HSE06 hybrid DFT gives a copper-for-silicon substitution (Cu_{Si}) in N2OSi2 (Cmc21, No. 36) (charge state +1, total spin 2, approximate point group C1) a total spin population on the Cu atoms of 0.88 electrons, a total spin population on the N atoms of 2.73 electrons, a total spin population on the O atoms of 0.36 electrons and a total spin population on the Si atoms of 0.03 electrons.

HSE06 hybrid DFT predicts that a copper-for-silicon substitution (Cu_{Si}) in alpha-quartz O2Si (0 charge state, S = 3/2, symmetry close to C2) has a total spin population on the Cu atoms of 1.17 electrons, a total spin population on the O atoms of 1.81 electrons and a total spin population on the Si atoms of 0.02 electrons.